First-principles data

With revTPSS, we obtain for C$_{N}$ (next to 3 Al) in aluminum vanadium nitride Al$_3$V$_3$N$_8$ [R3, No. 146] (C doping level: 12.5%) (remark: doubtful) a total magnetic moment per cell of 0.002 μB and a largest single-site spin moment (m$_{max}$) of 0.001 μB. Calculations on a substitutional vanadium impurity at the molybdenum site (site 2 of 2) in W$_2$Mo$_2$SSe$_7$ [Cm, No. 8] (V doping level: 25%) with r²SCAN+D3(BJ) (remark: doubtful: the moment doesn't fit the electron count, so bands are partly filled on this k-mesh) yield a total magnetic moment per cell of 0.691 μB and a largest single-site spin moment (m$_{max}$) of 0.409 μB. With PBEsol+D3(BJ), we obtain for Br$_{Se}$ (site 1 of 2) in InGa$_3$Se$_2$S$_2$ [P3m1, No. 156] (Br doping level: 12.5%) (remark: doubtful: the moment doesn't fit the electron count, so bands are partly filled on this k-mesh) a total magnetic moment per cell of 0.553 μB and a largest single-site spin moment (m$_{max}$) of 0.051 μB. Calculations on Rb$_{i}$ (q = 0) in rubidium hydride [I4/mmm, No. 139] (32-atom simulation cell, -2% equibiaxial strain parallel to (001)) with DFT (PBEsol) (remark: doubtful) yield a total magnetic moment per cell of 0.314 μB and a largest single-site spin moment (m$_{max}$) of 0.002 μB. With PBE+D3(BJ), we obtain for B$_{Si}$ in silicon(IV) oxide [I4/mcm, No. 140] (1 out of 8) a total magnetic moment per cell of 1 μB and a largest single-site spin moment (m$_{max}$) of 0.183 μB. With PBE+D3(BJ), we obtain for Cl$_{Mo}$ (q = 0) (site 2 of 6) in Li$_2$Mo$_6$P$_3$Cl$_3$ [Pm, No. 6] (supercell of 28 atoms) (remark: doubtful) a total magnetic moment per cell of 0.100 μB and a largest single-site spin moment (m$_{max}$) of 0.013 μB. With HSEsol, we obtain for Ti$_{i}$ (q = 0) in ordered Zr$_{0.25}$Ti$_{0.75}$O$_2$ [P2, No. 3] (supercell of 24 atoms) (remark: doubtful) a total magnetic moment per cell of 0.250 μB and a largest single-site spin moment (m$_{max}$) of 0.347 μB. Calculations on Au$_{Cd}$ (site 2 of 2) in cadmium magnesium zinc telluride Cd$_2$MgZnTe$_4$ [I$\bar{4}$, No. 82] (1 out of 8) with DFT (PBE) (remark: doubtful) yield a total magnetic moment per cell of 0.350 μB and a largest single-site spin moment (m$_{max}$) of 0.054 μB.